Formula, Functional, Minimum bond length from adsorbed-species carbon to surface iridium [angstrom], Minimum bond length from adsorbed-species oxygen to surface iridium [angstrom], r(C–H) within the adsorbate [angstrom], r(C–O) within the adsorbate [angstrom]
HCO adsorbed on Ir(211), rev-vdW-DF2, 1.94, 2.10, 1.11, 1.27